Simulation summary

formula & case & method & remark & result \\
\hline
TiN (100), bare & reaction Mo(CO)6 → Mo(CO)5* + CO* at a full inhibitor layer of CF3COOH (bound by CF3COOH → C2O2F3* + ½ H2; 5.6 per nm²), less one molecule per cell,, simulation cell cross-section 1.78 nm² & optB88-vdW//r2SCAN+rVV10 & not checked against measurements & final-state energy with products adsorbed, relative to reactants at infinite separation 0.16 eV \\
bare WC(0001) with W termination & reaction MoCl5 → MoCl4* + Cl* at a full inhibitor layer of (dimethylamino)trimethylsilane (bound by SiMe3(NMe2) → SiC4H12N* + CH3*; 1.1 per nm²), simulation cell cross-section 0.88 nm² & optB88-vdW//r2SCAN+rVV10 & not checked against measurements; other bonds change too & final-state energy with products adsorbed, relative to reactants at infinite separation -4.54 eV \\
a-HfO$_2$ slab with 6.7 surface OH per nm² & reaction O-H* + Hf(NMe2)4 → O-Hf(NMe2)3* + HNMe2 (Hf(NMe2)4 = tetrakis(dimethylamido)hafnium) at a full inhibitor layer of 1-octanethiol (bound by OctSH + OH* → C8H17S* + H2O; 4.2 per nm²), less one molecule per cell,, simulation cell cross-section 1.19 nm² & HSE06-D3(BJ)//r2SCAN+rVV10 & not checked against measurements; a surface atom is drawn up, over an unknown barrier; one patch of a glass that a learned potential made & final-state energy with products adsorbed, relative to reactants at infinite separation 0.47 eV \\
a-InGaZnO$_4$ slab with 6.9 surface OH per nm² & reaction O-H* + Ru(tmm)(CO)3 → O-Ru(CO)3(tmm·H)* (Ru(tmm)(CO)3 = tricarbonyl(trimethylenemethane)ruthenium) at a full inhibitor layer of aniline (bound by aniline + OH* → C6H6N* + H2O; 4.3 per nm²), less one molecule per cell,, simulation cell cross-section 1.16 nm² & HSE06-D3(BJ)//r2SCAN+rVV10 & not checked against measurements; one patch of a glass that a learned potential made; other bonds change too; the slab has a lower form & final-state energy with products adsorbed, relative to reactants at infinite separation 0.36 eV \\
4H-SiC(0001) with 1 ML of H (one atop each surface Si) & reaction Si-H* + Hf(OtBu)4 → Si-Hf(OtBu)3* + tBuOH (Hf(OtBu)4 = tetrakis(tert-butoxo)hafnium), simulation cell cross-section 1.56 nm² & r2SCAN+rVV10 & not checked against measurements; on the hexagonally stacked one of this polytype's two terraces & overall energy change of reaction from isolated reactants to isolated products 0.95 eV \\
amorphous Si$_3$N$_4$ bearing 4.3 fluorine atoms and 4.3 NH groups per square nanometer & reaction N-H* + Ru(dmbd)(CO)3 → N-Ru(CO)3(dmbd·H)* (Ru(dmbd)(CO)3 = tricarbonyl(2,3-dimethylbutadiene)ruthenium), simulation cell cross-section 1.16 nm² & ωB97M-V//r2SCAN+rVV10 & not checked against measurements; its edge-sharing tetrahedra may be unusually reactive; one patch of a glass that a learned potential made; the slab has a lower form & final-state energy with products adsorbed, relative to reactants at infinite separation -0.24 eV \\
clean (110) surface of tungsten & reaction MoCl5 → MoCl4* + Cl* at a full inhibitor layer of benzoic acid (bound by PhCOOH → C7H5O2* + ½ H2; 2.0 per nm²), simulation cell cross-section 1.48 nm² & r2SCAN+rVV10 & not checked against measurements; the inhibitors move aside, over an unknown barrier & final-state energy with products adsorbed, relative to reactants at infinite separation -1.63 eV \\
Si(110) at 1 ML H coverage (one H on every top-layer Si) & reaction Si-H* + RuCp2 → Si-Ru(C5H5)* + CpH (RuCp2 = bis(cyclopentadienyl)ruthenium), simulation cell cross-section 1.25 nm² & optB88-vdW//r2SCAN+rVV10 & not checked against measurements; the gaseous product is hardly bound there & final-state energy with products adsorbed, relative to reactants at infinite separation 1.42 eV \\